DFT (LDA) run on manganese thiochromite (I41/amd), Zn substitutional on Mn (Zn_Mn), 1/4 substitution finished: lattice parameter a = 6.914 angstrom, unit-cell parameter c = 9.772 angstrom, ⟨dNN⟩ (dopant site, 4-fold coordination) = 2.290 angstrom, volumetric strain based on volume per atom = 2.753 %
DFT-PBE run on niobium(II) oxide (Pm-3m) finished: lattice parameter a = 4.234 angstrom; vs experimental value: a = 4.2 Å (NaCl type with ordered vacancies, at 1:1 composition, vacancies on both sublattices)